Y₃Al₃Cr₂O₁₂ (space group Ia3̄d) / r²SCAN+U shifted to the HSE06 gap / photon energy hν at the 10 per micron onset of direct absorption 6.78 eV / absorption coefficient at 589 nm from direct transitions 0.00 per μm / ideal solar cell efficiency for a 0.5 μm thick absorber with direct absorption only 0.0 %
ScHfZn₄ (space group Pmmm) / r²SCAN / resistivity–mean free path product along the worst axis 16.3 ×10⁻¹⁶ Ω m²